Simulation summary

HSE12 run on Cu₃SbTe₄ in C2/m finished: calculated band gap = 0.00 eV
HSE run on K₂AcLaTe₄ in P2/m finished: calculated band gap = 2.38 eV
HSE03 run on Nb₂TaMo₂ in I4/mmm finished: calculated band gap = 0.00 eV
DSH run on KCd₂InSe₄ in I-42m, +3% (001) biaxial strain, out-of-plane dimension fixed finished: calculated band gap = 1.70 eV
HISS run on Hg₆SSe₅ in P3m1 finished: calculated band gap = 0.21 eV
SCAN run on ordered Mg₀.₂₅Cd₀.₇₅S₀.₇₅Se₀.₂₅ in P3m1, external pressure of 4 GPa finished: calculated band gap = 1.55 eV
HSE run on Hf3ZrSe8 in C2/m finished: calculated band gap = 0.65 eV
LDA run on Al₆As₅Sb in P-4m2, external pressure of 1 GPa finished: calculated band gap = 0.98 eV